- MgHgTe2 (P-4m2), -1% biaxial strain in the (001) plane: vdW-DF3-opt1 V/N 34.1 Å^3/atom
- YGaF₆ (Fm3̄m), +2% biaxial strain parallel to (001), zero out-of-plane strain: r²SCAN softest optical mode frequency at q = 0 (negative if unstable) 54.21 cm^-1, average high-frequency dielectric constant 1.957, orientationally averaged refractive index in the long-wavelength limit 1.399, signed birefringence (nε − nω) -0.002
- Hf₂RhCu₃ (P4mm): r²SCAN (remark: without LO-TO splitting) highest-frequency Γ mode without LO–TO splitting 205 cm^-1
- Ba2SrSeO6 (R-3), on the lattice of Ba2SrTeO6: r2SCANh computed electronic band gap 3.62 eV
- ZrPtSi₂ (R3̄m): PET-OMat-S (machine-learned potential) bulk modulus B0 144 GPa
- Ge3Si6C (Cm), +3% uniaxial strain along [001]: r²SCAN strain energy 10.68 meV atom⁻¹, stress along the uniaxial loading direction (positive for tension) 6.017 GPa
- Ta₂Ti₂GeSi (P4mm): r2SCAN+SOC electronic density of states near the Fermi level (within about 0.2 eV) 0.511 states/eV per atom
- AuCuInGaTe₄ (I4̄): GGA-PBEsol bulk modulus B0 53 GPa